* Cs2RbK2CuSb2 [R-3m], Sr_Rb center, 1 in 4: HSE06 hybrid DFT computed largest gap near EF 0.774 eV, computed highest occupied to lowest unoccupied eigenvalue gap 0.370 eV, total spin moment ms of the cell 1 Bohr magnetons, largest on-site spin moment 0.043 Bohr magnetons
* TaRuRhGa [I-4m2], Zn_Ga center, 1 in 8: r2SCAN+SOC near-Fermi-level density of states (DOS, window half-width ≈ 0.4 eV) 0.311 states/eV per atom
* Zr3C2Sn [P63/mmc], neutral Zr vacancy (6-fold site), 36-atom cell: GGA-PBEsol near-Fermi-level density of states (DOS, window half-width ≈ 0.4 eV) 0.297 states/eV per atom
* Ir4Pt2Al3Co3 [I4/mmm]: r2SCAN-L magnetic moment 0.4 μB/atom